When the (111) surface of spinel Y2CdSe4 [Fd-3m] is calculated with r2SCAN+rVV10, the surface energy is 0.8 J m-2.